Calculated properties

At the r2SCAN+D3(BJ) level, Zr3S2Se4 (P3m1) shows a formation energy of -1.68 eV/atom.
According to r2SCAN, Si incorporated on the C sublattice (site 1 of 2) in W4V3C2N5 (P3m1) (25% Si substitution) has a lattice constant a of 2.839 Å, a lattice constant c of 19.84 Å, a mean distance from the doped site to its 6 nearest neighbours of 2.540 Å and a change in volume per atom of 2.948 %.
According to r2SCAN, the (110) face of Al2AgTi (P4mm) (8.4 Å thick layer) has a surface energy of 1.32 J/m2.
According to r2SCAN, the (001) face of InCuY4 (P21/m) (8.4 Å thick layer) has a surface energy of 1.20 J/m2.
According to PBEsol, In incorporated on the Sn sublattice in Sn2Al3RhLa3 (P31m) (site fraction 1/6) has a density of states within about 0.4 eV of the Fermi level of 0.515 states/eV per atom.
At the LDA level, Sb substituting for Se (site 3 of 3) in a sheet of In4Se3S (1 in 12) shows a net spin moment of the cell of 1 μB and a largest spin moment on one atom of 0.468 μB.
According to HSE06, As incorporated on the O sublattice (site 2 of 3) in Y4S3O4 (Amm2) (site fraction 1/12) (remark: doubtful: it includes the strain energy of another functional's geometry) has a substitution energy of 8.42 eV.
At the LDA level, Cd2P2O7 (P-1) shows a calculated widest gap near the Fermi level of 2.664 eV and a calculated gap between filled and empty levels of 2.664 eV.
At the rSCAN level, the (100) face of AlGaBa (P4/nmm) (8.9 Å thick layer) (remark: doubtful: it includes the strain energy of another functional's geometry) shows a surface energy of 0.75 J/m2.
At the PBEsol level, Al6As5Se (C2/m) shows a mean distance from Al to its 6 nearest neighbours of 2.631 Å.
At the r2SCAN level, the (11-20) surface of Zr3N4 (R-3m) (5.1 Å film) shows a surface energy of 2.37 J/m2.
According to rev-vdW-DF2, W substituting for Zr in ZrNi4P2 (P42/mnm) (1 in 4) (remark: doubtful: it includes the strain energy of another functional's geometry) has a substitution energy of 3.49 eV.
At the HSE06 level, Ga2In6As5Sb3 (Pm) shows a calculated gap between filled and empty levels of 0.083 eV.
At the PET-OMat-S (machine-learned potential) level, Sn4Cu6Pd5Co (Fmmm) shows a shear modulus (Hill average) of 31.00 GPa, a Young's modulus (Hill average) of 85.83 GPa, a highest zone-centre vibration of the computed cell of 209.9 cm⁻¹, an energy of mixing from Co3Cu3Sn2 and Pd3Cu3Sn2 in the Pmmm structure of 16.05 meV/atom, a Poisson's ratio (Hill average) of 0.385 and a longitudinal speed of sound in a polycrystal of 4.085 km/s.
At the MACE-MPA-0 (machine-learned potential) level, La incorporated on the Ba sublattice in CuScBaTe3 (Cmcm) (site fraction 1/6) shows a substitution energy of 0.44 eV.
According to r2SCAN, the (110) surface of Mg3HfAu4 (P4/mmm) (9.1 Å film) (remark: doubtful) has a density of states within about 0.2 eV of the Fermi level of 0.521 states/eV per atom.